Task: estimate the ωB97M-V/SMD//B3LYP-D4 result for INT1 on the aqueous pathway for F⁻ scission of the Si–Si bond of the silicon model cluster Si(SiH₃)(OH)₂–SiH₃ (2 further explicit waters, etchant at 1 mol/L, associative path; at this point: adduct).
Answer: Si-Si Wiberg bond order (bond to the leaving group) 0.90, intrinsic atomic orbital charge on the central Si 1.16 e, intrinsic atomic orbital charge on the leaving Si 0.29 e and Si-F Wiberg bond order (new bond) 0.39

Q: What does ωB97M-V/SMD//B3LYP-D4 give for the second intermediate in the aqueous oxidation of the Si-Si bond of SiF3-SiH2F (a cluster model of silicon) by H2O2 (3 further explicit waters, etchant at 1 mol/L, multistep oxidation; at this point: with the bond whole)?
A: The Si-Si Wiberg bond order (bond to the leaving group) is 0.86, the intrinsic atomic orbital charge on the central Si is 1.57 e and the intrinsic atomic orbital charge on the leaving Si is 0.90 e.

Q: What does ωB97M-V/SMD//B3LYP-D4 give for the second transition state in the aqueous cleavage of the Si-Si bond of Si(OH)3-SiH2F (a cluster model of silicon) by F⁻ (3 further explicit waters, etchant at 1 mol/L, associative path; at this point: Si-Si breaks and H transfer)?
A: The Si-Si Wiberg bond order (bond to the leaving group) is 0.20, the intrinsic atomic orbital charge on the central Si is 1.93 e and the intrinsic atomic orbital charge on the leaving Si is 0.27 e.

Task: estimate the ωB97M-V/SMD//B3LYP-D4 result for the second intermediate in the aqueous oxidation of the Si-Si bond of SiH3-SiH3 (a cluster model of silicon) by HO2⁻ (no further explicit waters, etchant at 1 mol/L, multistep oxidation; at this point: adduct).
Answer: Si-Si Wiberg bond order (bond to the leaving group) 0.91, intrinsic atomic orbital charge on the central Si 0.57 e, intrinsic atomic orbital charge on the leaving Si 0.30 e and Si-O Wiberg bond order (new bond) 0.38